DFT results

* Br6CsMnTi (space group P3m1), double counting: following, kelvin: 600: PBEsol+DMFT at 600 K, paramagnetic DMFT band gap in the paramagnetic phase 0.6 eV, max. long-lived local moment mz (DMFT, PM phase) 4.8 Bohr magnetons, highest DMFT-calculated instantaneous local moment along the quantization axis 4.84 Bohr magnetons
* Hf2MnO6Sr (space group Pmc21), double counting: following, kelvin: 600: PBEsol+DMFT at 600 K, paramagnetic DMFT band gap in the paramagnetic phase 5.0 eV, max. long-lived local moment mz (DMFT, PM phase) 4.8 Bohr magnetons, highest DMFT-calculated instantaneous local moment along the quantization axis 4.86 Bohr magnetons
* alpha-MnNaO2 (space group C2/m), double counting: following, kelvin: 600: PBEsol+DMFT at 600 K, paramagnetic DMFT band gap in the paramagnetic phase 2.4 eV, max. long-lived local moment mz (DMFT, PM phase) 3.9 Bohr magnetons, highest DMFT-calculated instantaneous local moment along the quantization axis 3.98 Bohr magnetons
* Mg3CoO4 (space group I4/mmm), double counting: following, kelvin: 600: PBEsol+DMFT at 600 K, paramagnetic DMFT band gap in the paramagnetic phase 4.4 eV, max. long-lived local moment mz (DMFT, PM phase) 2.9 Bohr magnetons, highest DMFT-calculated instantaneous local moment along the quantization axis 2.88 Bohr magnetons
* CrGeMnO6 (space group P42nm), double counting: following, kelvin: 600: PBEsol+DMFT at 600 K, paramagnetic DMFT band gap in the paramagnetic phase 0.3 eV, max. long-lived local moment mz (DMFT, PM phase) 2.9 Bohr magnetons, highest DMFT-calculated instantaneous local moment along the quantization axis 3.14 Bohr magnetons
* INa2NiO6 (space group P1), double counting: following, kelvin: 600: PBEsol+DMFT at 600 K, paramagnetic DMFT band gap in the paramagnetic phase 0.4 eV, max. long-lived local moment mz (DMFT, PM phase) 1.0 Bohr magnetons, highest DMFT-calculated instantaneous local moment along the quantization axis 1.35 Bohr magnetons
* Mn2Se3 (space group R-3c), double counting: following, kelvin: 600: PBEsol+DMFT at 600 K, paramagnetic DMFT band gap in the paramagnetic phase 0.0 eV, max. long-lived local moment mz (DMFT, PM phase) 4.1 Bohr magnetons, highest DMFT-calculated instantaneous local moment along the quantization axis 4.25 Bohr magnetons
* CrCs2O3 (space group Cmcm), double counting: following, kelvin: 600: PBEsol+DMFT at 600 K, paramagnetic DMFT band gap in the paramagnetic phase 0.5 eV, max. long-lived local moment mz (DMFT, PM phase) 1.8 Bohr magnetons, highest DMFT-calculated instantaneous local moment along the quantization axis 2.19 Bohr magnetons